Simulation summary

With MACE-MPA-0 (machine-learned potential), we obtain for BiPd (P21/c) a formation energy of -0.33 eV/atom.
With PW91, we obtain for La4Mn3FeSi4 (Pmm2) (remark: doubtful: it includes the strain energy of another functional's geometry) a formation energy of -0.47 eV/atom.
With LAK, we obtain for ordered Ta₀.₅Nb₀.₅Se₄ (P422) a formation energy of -0.47 eV/atom.
Calculations on Al₂NP (P4̄m2) with PET-OMAD-S (machine-learned potential) yield a formation energy of -0.76 eV/atom.
With PBEsol, we obtain for TiP-type HfP (P63/mmc) a formation energy of -1.37 eV/atom.
Calculations on Ag3CuNi2Sn2 (P-4m2) with SevenNet-0 (machine-learned potential) yield a formation energy of 0.01 eV/atom.
Calculations on Na2ZrWCl6 (P-3m1) with r2SCAN (remark: doubtful: it includes the strain energy of another functional's geometry) yield a formation energy of -1.33 eV/atom.
With PBEsol, we obtain for NbO₈ScSr₄ (C2/m) (remark: doubtful: it includes the strain energy of another functional's geometry) a formation energy of -3.09 eV/atom.
Calculations on CaO₂Sn (P4mm) with rev-vdW-DF2 yield a formation energy of -2.15 eV/atom.
With rSCAN, we obtain for Li2ReMoO6 (R-3) (remark: doubtful: it includes the strain energy of another functional's geometry) a formation energy of -2.04 eV/atom.
With AM05, we obtain for Co₆Ge₄NbSi₂ (P6̄m2) a formation energy of -0.46 eV/atom.
Calculations on MoSe₄Ta (P6̄m2) with r2SCAN (remark: doubtful: it includes the strain energy of another functional's geometry) yield a formation energy of -0.81 eV/atom.